La2GeTe (Pmmn) was studied in r²SCAN+rVV10, where its permittivity at 633 nm (ε1) equals 6.7 and its permittivity at 633 nm (ε2) equals 9.3. LaSc2Ga6 (P6/mmm) was studied in r2SCAN meta-GGA, where its permittivity at 633 nm (ε1) equals 2.7 and its permittivity at 633 nm (ε2) equals 20. ZnAl3 (Cmmm) was studied in r2SCAN meta-GGA, where its permittivity at 633 nm (ε1) equals -43 and its permittivity at 633 nm (ε2) equals 39. Sr5CaAg2 (Immm) was studied in r2SCAN meta-GGA, where its permittivity at 633 nm (ε1) equals -7.3 and its permittivity at 633 nm (ε2) equals 6.0. Within r2SCAN meta-GGA, the Ba-Sr-Pt compound BaSr2Pt9 (R-3m) is found to have a permittivity at 633 nm (ε1) of -5.8 and a permittivity at 633 nm (ε2) of 25. A15 Mo3Si (Pm-3n) was studied in r2SCAN meta-GGA, where its permittivity at 633 nm (ε1) equals 7.1 and its permittivity at 633 nm (ε2) equals 33. Within r2SCAN meta-GGA, the Ba-Sc-Pt compound BaSc2Pt9 (R-3m) is found to have a permittivity at 633 nm (ε1) of -9.1 and a permittivity at 633 nm (ε2) of 28. HfTi3Zn2 (P4mm) was studied in r2SCAN meta-GGA, where its permittivity at 633 nm (ε1) equals 5.2 and its permittivity at 633 nm (ε2) equals 28. Sc6AsSe5 (C2/m) was studied in r2SCAN meta-GGA, where its permittivity at 633 nm (ε1) equals -1.5 and its permittivity at 633 nm (ε2) equals 2.7. Within r2SCAN meta-GGA, the Y-Ru-Sn compound Y2RuSn2 (C2/m) is found to have a permittivity at 633 nm (ε1) of 1.9 and a permittivity at 633 nm (ε2) of 17. the Ca-Pt-Zn-Ga compound Ca2Pt2Zn3Ga (Cm) was studied in r2SCAN meta-GGA, where its permittivity at 633 nm (ε1) equals -12 and its permittivity at 633 nm (ε2) equals 16. Within r2SCAN meta-GGA, Mg2AuIn8 (P4/mmm) is found to have a permittivity at 633 nm (ε1) of -39 and a permittivity at 633 nm (ε2) of 19. Sc3Zr3MnAs2 (scandium zirconium manganese arsenide) (P-62m) was studied in r2SCAN meta-GGA, where its permittivity at 633 nm (ε1) equals 1.2 and its permittivity at 633 nm (ε2) equals 18. Within r2SCAN meta-GGA, the Y-Sc-Ir compound Y4ScIr5 (P4/mmm) is found to have a permittivity at 633 nm (ε1) of -9.5 and a permittivity at 633 nm (ε2) of 10. Hf2NbCo (P4/mmm) was studied in r2SCAN meta-GGA, where its permittivity at 633 nm (ε1) equals -3.8 and its permittivity at 633 nm (ε2) equals 24. Within r2SCAN meta-GGA, La2RuZn2 (C2/m) is found to have a permittivity at 633 nm (ε1) of -4.1 and a permittivity at 633 nm (ε2) of 22. Within r2SCAN meta-GGA, the Ba-Sr-Zn compound Ba5SrZn4 (P4/mmm) is found to have a permittivity at 633 nm (ε1) of -6.4 and a permittivity at 633 nm (ε2) of 11. Mg2NiIr3Si4 (P-4m2) was studied in r2SCAN meta-GGA, where its permittivity at 633 nm (ε1) equals -3.2 and its permittivity at 633 nm (ε2) equals 21. the Hf-Zr-Cu-Ga compound HfZrCu2Ga2 (P-6m2) was studied in r2SCAN meta-GGA, where its permittivity at 633 nm (ε1) equals 0.04 and its permittivity at 633 nm (ε2) equals 19. Within r2SCAN meta-GGA, the Ca-Pd-Pt-Al compound Ca2Pd3PtAl4 (P-4m2) is found to have a permittivity at 633 nm (ε1) of -13 and a permittivity at 633 nm (ε2) of 9.1. Within r2SCAN meta-GGA, Sc5CuGa4 (P4/mmm) is found to have a permittivity at 633 nm (ε1) of 1.6 and a permittivity at 633 nm (ε2) of 22. Rh4CuIn3 (P4/mmm) was studied in r2SCAN meta-GGA, where its permittivity at 633 nm (ε1) equals -1.5 and its permittivity at 633 nm (ε2) equals 21. Within r2SCAN meta-GGA, Pt8Te (platinum telluride) (I4/mmm) is found to have a permittivity at 633 nm (ε1) of -18 and a permittivity at 633 nm (ε2) of 30. V2PtC (vanadium platinum carbide) (P63/mmc) was studied in r2SCAN meta-GGA, where its permittivity at 633 nm (ε1) equals -6.9 and its permittivity at 633 nm (ε2) equals 40. Within r2SCAN meta-GGA, NiPtCu (Imm2) is found to have a permittivity at 633 nm (ε1) of -13 and a permittivity at 633 nm (ε2) of 23. Within r2SCAN meta-GGA, Au2Sb (gold antimonide) (C2/m) is found to have a permittivity at 633 nm (ε1) of -13 and a permittivity at 633 nm (ε2) of 22. ReTc2N (rhenium technetium nitride) (P-6m2) was studied in r2SCAN meta-GGA, where its permittivity at 633 nm (ε1) equals 24 and its permittivity at 633 nm (ε2) equals 27. Within r2SCAN meta-GGA, the Pt-Ag-Au compound PtAg6Au5 (Immm) is found to have a permittivity at 633 nm (ε1) of -12 and a permittivity at 633 nm (ε2) of 8.1. Within r2SCAN meta-GGA, the Ba-Pd-Zn-Sn compound BaPdZnSn2 (P4/nmm) is found to have a permittivity at 633 nm (ε1) of -4.9 and a permittivity at 633 nm (ε2) of 11. Within r2SCAN meta-GGA, the Hf-Co-Ga compound HfCo2Ga5 (I4/mmm) is found to have a permittivity at 633 nm (ε1) of 5.7 and a permittivity at 633 nm (ε2) of 20. MgTlP (magnesium thallium phosphide) (R-3m) was studied in r²SCAN+rVV10, where its permittivity at 633 nm (ε1) equals 18 and its permittivity at 633 nm (ε2) equals 5.6. Within r2SCAN meta-GGA, La3Ni2Cu2Si4 (lanthanum nickel copper silicide) (Immm) is found to have a permittivity at 633 nm (ε1) of 2.7 and a permittivity at 633 nm (ε2) of 12.